Simulation summary

orthorhombic AsS3Sc (Pnma), substitutional F on the S site (F_S), site 4c at 0.49 0.25 0.62, in the growth that favours it most | r2SCAN+rVV10 with HSE06 band edges | formation energy with Fermi level at valence band top (charge +1) -0.54 eV | formation energy with Fermi level at valence band top (charge 0) 1.02 eV
Lu1.25Sc0.75O3 (Ia-3), chemically disordered alloy | r²SCAN | mixing energy 14.1 meV/atom | interaction parameter 0.150 eV per shared site | density 7.60 g/cm³ | volume above Vegard's law 0.1 %
3C-silicon carbide (F-43m), interstitial H next to interstitial H (H_i–H_i) | r²SCAN | transition level above valence band (+2/0) 0.41 eV
monoclinic IGZO (InGaZnO4) (P2/m), substitutional Li on the Zn site next to substitutional Li on the Zn site (Li_Zn–Li_Zn), an ordered alloy | PBE0 (remark: the host may rearrange around Li_Zn–Li_Zn(0)) | transition level above valence band (0/-1) 1.06 eV
tetragonal Cd3Te4Zn (I-42m), Cd self-interstitial (Cd_i) | r2SCAN+rVV10 with HSE06 band edges (remark: further charges may be stable) | emission width at 300 K (hole capture at charge +1) 0.31 eV
wurtzite boron phosphide, B monovacancy (V_B), in the growth that favours it most | r2SCAN with HSE06 band edges (remark: further charges may be stable) | formation energy with Fermi level in mid gap 3.07 eV
tetragonal F5K2PdRb (101) (P4/mbm), F termination above F, RbPd (out of RbPdF) and F, from the bulk band edges | r²SCAN | ionization potential 6.72 eV
KSn2Br5 (I4/mcm), (001) surface, ending in half a plane of K over 2 Br, from the bulk band edges | r2SCAN+rVV10 | electron affinity 2.77 eV
cubic Al20ScV2 (100) (Fd-3m), 2 Al termination above ScAl4 | r²SCAN | work function 4.36 eV
Ba2MnTeO6 (Fm-3m), (110) surface, ending in 2 O over Ba2MnTeO2, from the bulk band edges | r2SCAN+U | ionization potential 5.28 eV
BaHgSe2 (Pmc21), Li on Hg's site, site 2b at 0.5 0.14 0.51 | r2SCAN+rVV10 with HSE06 band edges | transition level above valence band (+1/0) 0.36 eV | transition level below conduction band (+1/0) 1.21 eV | transition level above valence band (0/-1) 0.45 eV | transition level below conduction band (0/-1) 1.11 eV
rhombohedral BiFeMnO6Sr (11-20) (R3), 2 O termination above O, from the bulk band edges | HSE | electron affinity 4.57 eV
monoclinic lithium orthoantimonate (Li3SbO4) (P2/c), substitutional Tb on the Li site (Tb_Li), site 2e at 0 0.07 0.25, in the growth that favours it most | r2SCAN with HSE06 band edges | formation energy with Fermi level in mid gap 0.16 eV
LiYbO2 (I41/amd), (101) surface, ending in Li2O2 over Yb2O | r²SCAN | tensile surface stress averaged over directions 0.5 N/m
monoclinic CaF6Ir (C2/m) | r2SCAN+rVV10 | layer electron affinity 6.59 eV | layer thickness between outermost nuclei 2.59 Å | layer spacing in the crystal 3.86 Å | shortest contact between layers 2.65 Å
monoclinic Ca2O8Zr3 (C2/m), O self-interstitial (O_i), in the growth that favours it most | r2SCAN with HSE06 band edges | formation energy with Fermi level at valence band top (charge +2) -0.14 eV | formation energy with Fermi level at valence band top (charge +1) 0.91 eV | formation energy with Fermi level at valence band top (charge 0) 2.04 eV | formation energy with Fermi level at valence band top (charge -1) 4.85 eV | formation energy with Fermi level at valence band top (charge -2) 7.94 eV